Crystal; Symmetry; Case; Functional; Remark; Substitution energy [eV]
MnMoTa₂; No. 123; substitutional vanadium impurity at the Ta site, 1 of 16 replaced; DFT (PBEsol); -; 0.32
Ga₇Te₁₀; No. 155; substitutional Hg impurity at the Ga site (Hg_Ga) (site 1 of 3), 1 of 14 replaced; DFT (r2SCAN); -; 0.93
2H-TaS2; P63/mmc; As substituting for Ta, 1 in 8; r2SCAN+rVV10; -; 4.63
Mg2CdZnSe4; P3m1; Sb substituting for Cd, 1 in 4; SevenNet-0 (machine-learned potential); -; 1.29
Rh₇Sc₄Ge₆; No. 229; substitutional Si impurity at the Ge site (Si_Ge), 1 of 12 replaced; hybrid DFT (HSE06); -; -0.40
zircon-type lutetium orthovanadate; No. 141; substitutional Ta impurity at the Lu site (Ta_Lu), 1 of 6 replaced; MS0; doubtful: it includes the strain energy of another functional's geometry; 4.15
CuAg₁₂Au₃; No. 123; substitutional Pd impurity at the Ag site (Pd_Ag) (site 1 of 5), 1 of 24 replaced; DFT (PBEsol); -; -0.24
Sn₃Au₄; No. 220; substitutional Bi impurity at the Sn site (Bi_Sn), 1 of 12 replaced; PBEsol+D3(BJ); doubtful: it includes the strain energy of another functional's geometry; 0.37
Ga₂Ti₃O; No. 213; substitutional Hg impurity at the Ga site (Hg_Ga), 1 of 8 replaced; vdW-DF2; doubtful: it includes the strain energy of another functional's geometry; 0.76
Ga₂Au; No. 139; substitutional Cd impurity at the Ga site (Cd_Ga), 1-in-16 doping, with -1% equibiaxial strain parallel to (001); vdW-DF-C09; doubtful: it includes the strain energy of another functional's geometry; 0.31
SrMg9Y2; C2/m; Cd substituting for Mg (site 2 of 3), 1 in 27; DFT (r2SCAN); doubtful: it includes the strain energy of another functional's geometry; -0.49
1T-TiS2; P-3m1; Si substituting for Ti, 1 in 9; DFT (r2SCAN); doubtful: it includes the strain energy of another functional's geometry; 3.14